Computed values

We ran HSE06, as a correction to r2SCAN+rVV10 on the (001) surface of BaCu2TiS4 (P2221) (atoms: as cut) and found that its IP (HSE06) is 1.83 eV and its EA (HSE06) is -0.37 eV. When AuHg2 (P63/mmc) is calculated with hybrid DFT (HSE06), the computed energy gap is 0.00 eV.